DFT results

At the rev-vdW-DF2 level, bond scission in adsorbed SiClOC(CH3)(CHC(CH3)(O)) yielding the adsorbates SiOC(CH3)(CHC(CH3)(O)) and Cl on the Si-terminated (011) facet of PtSi (cell edges b < a < c) shows a breaking Si-Cl bond distance at the TS of 2.74 angstrom, an absolute value of the transition-state imaginary frequency, frozen slab of 78 1/cm, a net adsorbate charge at the transition state from Bader analysis of -1.03 e and a ZPVE correction to the forward barrier height of -0.02 eV.
According to rev-vdW-DF2, SiHCl(a) → SiH(a) + Cl(a) on the (110) face of CsCl-prototype RuSi terminated by both Ru and Si (remark: the saddle has no imaginary mode on a rigid slab) has a breaking Si-Cl bond distance at the TS of 2.81 angstrom, a net adsorbate charge at the transition state from Bader analysis of 0.00 e and a ZPVE correction to the forward barrier height of -0.03 eV.
At the rev-vdW-DF2 level, SiCl2F2(ads) → SiClF2(ads) + Cl(ads) on NiSi(111) with mixed Ni/Si termination shows a breaking Si-Cl bond distance at the TS of 2.13 angstrom, an absolute value of the transition-state imaginary frequency, frozen slab of 101 1/cm, a net adsorbate charge at the transition state from Bader analysis of -0.23 e and a ZPVE correction to the forward barrier height of -0.03 eV.
According to rev-vdW-DF2, the reaction cyclo[C(CH2CH3)(SiCl2)CHCHCHCH]* → cyclo[C(CH2CH3)(SiCl)CHCHCHCH]* + Cl* on Si-terminated IrSi(011) (axes b < a < c) has a breaking Si-Cl bond distance at the TS of 2.89 angstrom, an absolute value of the transition-state imaginary frequency, frozen slab of 53 1/cm, a net adsorbate charge at the transition state from Bader analysis of -1.15 e and a ZPVE correction to the forward barrier height of -0.03 eV.
At the rev-vdW-DF2 level, the dissociation of adsorbed SiHCl2 into adsorbed SiHCl and Cl on Mo(110) (remark: the saddle is mainly another motion than the bond's breaking) shows a breaking Si-Cl bond distance at the TS of 2.30 angstrom, an absolute value of the transition-state imaginary frequency, frozen slab of 18 1/cm, a net adsorbate charge at the transition state from Bader analysis of -0.63 e and a ZPVE correction to the forward barrier height of -0.01 eV.
According to rev-vdW-DF2, dissociation of adsorbed SiH3Cl into SiH3* and Cl* on Si-terminated TaSi2(10-12) (remark: it probably has a faster way to split) has a breaking Si-Cl bond distance at the TS of 2.57 angstrom, an absolute value of the transition-state imaginary frequency, frozen slab of 124 1/cm, a net adsorbate charge at the transition state from Bader analysis of -0.92 e and a ZPVE correction to the forward barrier height of -0.02 eV.
According to rev-vdW-DF2, SiCl2OCH(CH2N(CH3)2)(CH3)* + Cl* formation from SiCl3OCH(CH2N(CH3)2)(CH3)* on (100)-oriented, nickel-terminated δ-Ni2Si (axes chosen so that b < a < c) (remark: it probably has a faster way to split; DFT didn't follow the whole path) has a breaking Si-Cl bond distance at the TS of 2.52 angstrom, an absolute value of the transition-state imaginary frequency, frozen slab of 56 1/cm, a net adsorbate charge at the transition state from Bader analysis of -0.44 e and a ZPVE correction to the forward barrier height of -0.02 eV.
At the rev-vdW-DF2 level, the reaction of adsorbed SiCl with adsorbed H to give adsorbed HCl and adsorbed Si on the Si-terminated (111) surface of NiSi2 shows a breaking Si-Cl bond distance at the TS of 2.76 angstrom, a r(Cl···H) of the newly forming bond in the transition structure of 1.64 angstrom, an absolute value of the transition-state imaginary frequency, frozen slab of 770 1/cm, a net adsorbate charge at the transition state from Bader analysis of -0.14 e and a ZPVE correction to the forward barrier height of -0.12 eV.
At the rev-vdW-DF2 level, the dissociation of adsorbed SiHCl3 into adsorbed SiHCl2 and Cl on Ni(111) (remark: it probably has a faster way to split; the saddle is mainly another motion than the bond's breaking) shows a breaking Si-Cl bond distance at the TS of 2.10 angstrom, an absolute value of the transition-state imaginary frequency, frozen slab of 138 1/cm, a net adsorbate charge at the transition state from Bader analysis of -0.09 e and a ZPVE correction to the forward barrier height of -0.02 eV.
According to rev-vdW-DF2, the reaction SiCl* → Cl* + Si* on Si-terminated C54-TiSi2(111) has a breaking Si-Cl bond distance at the TS of 2.59 angstrom, an absolute value of the transition-state imaginary frequency, frozen slab of 132 1/cm, a net adsorbate charge at the transition state from Bader analysis of -0.48 e and a ZPVE correction to the forward barrier height of -0.03 eV.
According to rev-vdW-DF2, the reaction SiHCl* → SiH* + Cl* on Si-terminated ZrSi2(021) (axes c < a < b) has a breaking Si-Cl bond distance at the TS of 2.61 angstrom, an absolute value of the transition-state imaginary frequency, frozen slab of 146 1/cm, a net adsorbate charge at the transition state from Bader analysis of -0.63 e and a ZPVE correction to the forward barrier height of -0.03 eV.
According to rev-vdW-DF2, the MoSi2(110) surface step SiBr2Cl2(a) → SiBr2Cl(a) + Cl(a) (tetragonal phase, Mo/Si-terminated) (remark: the barrier may be too low, as DFT didn't follow the whole path) has a breaking Si-Cl bond distance at the TS of 3.94 angstrom, an absolute value of the transition-state imaginary frequency, frozen slab of 34 1/cm, a net adsorbate charge at the transition state from Bader analysis of -1.03 e and a ZPVE correction to the forward barrier height of 0.00 eV.
At the rev-vdW-DF2 level, the dissociation of SiCl4* into SiCl3* and Cl* on the Si-terminated HfSi(210) surface (lattice parameters b < c < a) (remark: the saddle is mainly another motion than the bond's breaking) shows a breaking Si-Cl bond distance at the TS of 2.08 angstrom, an absolute value of the transition-state imaginary frequency, frozen slab of 86 1/cm, a net adsorbate charge at the transition state from Bader analysis of -0.36 e and a ZPVE correction to the forward barrier height of -0.02 eV.
At the rev-vdW-DF2 level, the dissociation of adsorbed SiCl2CH3 into adsorbed SiClCH3 and Cl on Co(0001) shows a breaking Si-Cl bond distance at the TS of 2.34 angstrom, an absolute value of the transition-state imaginary frequency, frozen slab of 44 1/cm, a net adsorbate charge at the transition state from Bader analysis of -0.20 e and a ZPVE correction to the forward barrier height of -0.01 eV.
At the rev-vdW-DF2 level, Cl loss from Si2Cl6* to give SiCl2SiCl3* and Cl* on the Si-terminated (111) facet of CoSi2 already carrying 2.7 Co adatoms per nm² (A = 1.12 nm²) (remark: DFT didn't follow the whole path; the saddle is mainly another motion than the bond's breaking) shows a breaking Si-Cl bond distance at the TS of 2.10 angstrom, an absolute value of the transition-state imaginary frequency, frozen slab of 59 1/cm, a net adsorbate charge at the transition state from Bader analysis of -0.17 e and a ZPVE correction to the forward barrier height of -0.01 eV.
At the rev-vdW-DF2 level, the dissociation of adsorbed SiCl2 into adsorbed SiCl and Cl on Cu(111) shows a breaking Si-Cl bond distance at the TS of 2.69 angstrom, an absolute value of the transition-state imaginary frequency, frozen slab of 108 1/cm, a net adsorbate charge at the transition state from Bader analysis of -0.17 e and a ZPVE correction to the forward barrier height of -0.02 eV.
At the rev-vdW-DF2 level, the dissociation of SiH2Cl2* into SiH2Cl* and Cl* on the Si-terminated TiSi(210) surface (lattice parameters b < c < a) (remark: it probably has a faster way to split) shows a breaking Si-Cl bond distance at the TS of 2.73 angstrom, an absolute value of the transition-state imaginary frequency, frozen slab of 134 1/cm, a net adsorbate charge at the transition state from Bader analysis of -0.89 e and a ZPVE correction to the forward barrier height of -0.01 eV.
At the rev-vdW-DF2 level, loss of one Cl atom from adsorbed SiBr2Cl2 to the surface, forming SiBr2Cl* and Cl*, on Si-terminated WSi2(112) in the tetragonal phase (remark: a lower path, on which other bonds change too, may exist) shows a breaking Si-Cl bond distance at the TS of 2.62 angstrom, an absolute value of the transition-state imaginary frequency, frozen slab of 118 1/cm, a net adsorbate charge at the transition state from Bader analysis of -0.62 e and a ZPVE correction to the forward barrier height of -0.05 eV.
According to rev-vdW-DF2, the reaction SiHCl* → SiH* + Cl* on Ru(0001) (remark: the barrier may be far too high, as the path may not begin at the reactant's lowest pose) has a breaking Si-Cl bond distance at the TS of 2.49 angstrom, an absolute value of the transition-state imaginary frequency, frozen slab of 94 1/cm, a net adsorbate charge at the transition state from Bader analysis of 0.11 e and a ZPVE correction to the forward barrier height of 0.01 eV.
According to rev-vdW-DF2, dissociation of adsorbed SiClF2 into SiF2* and Cl* on Si-terminated Mo5Si3(110) has a breaking Si-Cl bond distance at the TS of 2.59 angstrom, an absolute value of the transition-state imaginary frequency, frozen slab of 46 1/cm, a net adsorbate charge at the transition state from Bader analysis of -0.60 e and a ZPVE correction to the forward barrier height of -0.02 eV.
At the rev-vdW-DF2 level, dissociation of adsorbed SiCl2F2 into SiClF2* and Cl* on Si-terminated NbSi2(10-12) shows a breaking Si-Cl bond distance at the TS of 2.15 angstrom, an absolute value of the transition-state imaginary frequency, frozen slab of 74 1/cm, a net adsorbate charge at the transition state from Bader analysis of -0.27 e and a ZPVE correction to the forward barrier height of -0.02 eV.
At the rev-vdW-DF2 level, the reaction SiCl3F* → SiCl2F* + Cl* on Si-terminated Mo3Si(110) (remark: DFT didn't follow the whole path) shows a breaking Si-Cl bond distance at the TS of 2.11 angstrom, an absolute value of the transition-state imaginary frequency, frozen slab of 97 1/cm, a net adsorbate charge at the transition state from Bader analysis of -0.21 e and a ZPVE correction to the forward barrier height of -0.02 eV.
According to rev-vdW-DF2, the reaction SiCl2N(C(CH3)(NCH3))(CH3)* → SiClN(C(CH3)(NCH3))(CH3)* + Cl* on Sc/Si-terminated ScSi(010) (axes c < a < b) has a breaking Si-Cl bond distance at the TS of 2.70 angstrom, an absolute value of the transition-state imaginary frequency, frozen slab of 89 1/cm, a net adsorbate charge at the transition state from Bader analysis of -1.29 e and a ZPVE correction to the forward barrier height of -0.01 eV.
At the rev-vdW-DF2 level, SiCl3F(ads) → SiCl2F(ads) + Cl(ads) on CoSi(100) with mixed Co/Si termination (remark: DFT didn't follow the whole path) shows a breaking Si-Cl bond distance at the TS of 2.14 angstrom, an absolute value of the transition-state imaginary frequency, frozen slab of 115 1/cm, a net adsorbate charge at the transition state from Bader analysis of -0.19 e and a ZPVE correction to the forward barrier height of -0.02 eV.